Q: What does r2SCAN with a full core hole give for an O atom (neighbours Zn at 1.91 Å (which has 4 O), Zn at 1.93 Å (4 O), In at 2.15 Å (5 O); 3.14 Å from the defect) at an O vacancy (charge +2; the missing O was bonded to 1 In and 3 Zn; nearest metals Zn at 2.5 Å, In at 2.8 Å, Zn at 2.9 Å, Zn at 3.0 Å and Zn at 3.1 Å) in amorphous In-Zn-O with In:Zn = 1:2 (remark: such values missed their lab check; a learned potential made the glass)?
A: The defect-induced shift of the same atom's O K-edge onset is -0.15 eV and the defect-induced shift of the same atom's O K-edge absorption centroid is 0.14 eV.

Q: What does LAK with a full core hole on r2SCAN geometries give for an O atom (neighbours Ga at 1.78 Å (which has 3 O), Zn at 1.94 Å (4 O), Zn at 2.05 Å (4 O); 2.56 Å from the defect) at an O vacancy (charge +2; the missing O was bonded to 1 Ga and 2 Zn; nearest metals Zn at 2.1 Å, Zn at 2.1 Å, Ga at 2.5 Å, Zn at 2.9 Å and Zn at 3.3 Å) in amorphous Ga-Zn-O with Ga:Zn = 1:2 (remark: such values missed their lab check; a learned potential made the glass; includes a lasting rearrangement of the glass)?
A: The defect-induced shift of the same atom's O K-edge onset is -0.78 eV and the defect-induced shift of the same atom's O K-edge absorption centroid is -0.37 eV.

Q: What does r2SCAN with a full core hole give for an O atom (neighbours Ga at 1.89 Å (which has 3 O), Zn at 1.98 Å (4 O), In at 2.09 Å (5 O); 2.6 Å from the defect) at an O vacancy (charge 0; the missing O was bonded to 2 In and 1 Ga; nearest metals Ga at 1.6 Å, In at 1.7 Å, In at 2.2 Å, Zn at 3.8 Å and In at 3.9 Å) in amorphous In-Ga-Zn oxide (In:Ga:Zn = 2:1:1) (remark: such values missed their lab check; a learned potential made the glass)?
A: The defect-induced shift of the same atom's O K-edge onset is -0.98 eV and the defect-induced shift of the same atom's O K-edge absorption centroid is -0.07 eV.

Task: estimate the r2SCAN with half a core hole result for an O atom (of a hydroxyl; neighbours Zn at 2.06 Å (which has 4 O), In at 2.16 Å (5 O), In at 2.30 Å (6 O); H at 1.019 Å; 1.02 Å from the defect) at interstitial H (charge +1; as a hydroxyl; nearest metals Zn at 2.3 Å, Zn at 2.4 Å, In at 2.6 Å, In at 2.8 Å and In at 2.9 Å) in amorphous In-Zn-O with In:Zn = 1:3 (remark: such values missed their lab check; a learned potential made the glass).
Answer: defect-induced shift of the same atom's O K-edge onset 1.79 eV and defect-induced shift of the same atom's O K-edge absorption centroid 1.66 eV

Task: estimate the r2SCAN with half a core hole result for the O atom (of those within 4 Å) whose 1s level changes most at an O vacancy (charge 0) in amorphous indium gallium zinc oxide with an atomic ratio of In:Ga:Zn = 1:3:2 (remark: such values missed their lab check; a learned potential made the glass; some sites include a lasting rearrangement of the glass).
Answer: O K-edge NEXAFS onset shift from the defect-free reference at the same atom, averaged over 4 sites with 1 In, 2 Ga and 1 Zn nearest neighbors -0.66 eV, O K-edge NEXAFS onset shift from the defect-free reference at the same atom, averaged over 3 sites with 1 In, 1 Ga and 1 Zn nearest neighbors -0.07 eV, shift in the centre of gravity of the O K-edge absorption with respect to the same atom in the absence of the defect, mean across 32 sites -0.04 eV, O K-edge XANES centroid shift vs. the same atom without the defect (min of 32 sites) -0.63 eV and highest value over 32 sites of the oxygen K-edge X-ray absorption centroid shift, referenced to the same atom without the defect 0.47 eV

Q: What does r2SCAN with half a core hole give for an O atom (of a hydroxyl; neighbours Zn at 2.01 Å (which has 4 O), Zn at 2.08 Å (5 O), In at 2.25 Å (5 O); H at 0.991 Å; 0.99 Å from the defect) at interstitial H (charge +1; as a hydroxyl; nearest metals Zn at 2.4 Å, In at 2.8 Å, Zn at 2.8 Å, Zn at 2.8 Å and In at 2.9 Å) in amorphous In-Zn oxide (In:Zn = 1:5) (remark: such values missed their lab check; a learned potential made the glass; includes a lasting rearrangement of the glass)?
A: The defect-induced shift of the same atom's O K-edge onset is 1.74 eV and the defect-induced shift of the same atom's O K-edge absorption centroid is 1.58 eV.

Q: What does r2SCAN with half a core hole give for an O atom (neighbours Ga at 2.00 Å (which has 5 O), In at 2.11 Å (4 O), Zn at 2.14 Å (4 O), In at 2.26 Å (5 O); 2.76 Å from the defect) at an O vacancy (charge +2; the missing O was bonded to 2 In, 1 Ga and 1 Zn; nearest metals Ga at 2.0 Å, Zn at 2.0 Å, In at 2.2 Å, In at 2.7 Å and In at 2.8 Å) in low-density amorphous InGaZnO4 (5.53 g/cm³) (remark: such values missed their lab check; a learned potential made the glass)?
A: The defect-induced shift of the same atom's O K-edge onset is 0.21 eV and the defect-induced shift of the same atom's O K-edge absorption centroid is -0.23 eV.

Q: What does LAK with a full core hole on r2SCAN geometries give for an O atom (neighbours Ga at 1.81 Å (which has 4 O), Zn at 1.87 Å (3 O), In at 2.08 Å (5 O); 2.71 Å from the defect) at an O vacancy (charge 0; the missing O was bonded to 1 In, 1 Ga and 1 Zn; nearest metals Ga at 1.7 Å, In at 1.8 Å, Zn at 1.9 Å, Ga at 3.7 Å and In at 4.0 Å) in amorphous indium gallium zinc oxide with an atomic ratio of In:Ga:Zn = 1:2:1 (remark: such values missed their lab check; a learned potential made the glass)?
A: The defect-induced shift of the same atom's O K-edge onset is 0.04 eV and the defect-induced shift of the same atom's O K-edge absorption centroid is 0.01 eV.